C adatom on Nb(110)
functional: r2SCAN+rVV10
remark: the adatom is metastable, as it's lower once it enters or rearranges the surface
minimum adatom–Nb distance in the ground-state adsorption geometry: 2.05 Å
adatom height at the lowest-energy site, relative to the outermost atom of the clean surface: 0.25 Å
Bader charge at the lowest-energy site: -1.72 e
absolute Hirshfeld spin moment of the adatom at its most stable site: 0.00 μ_B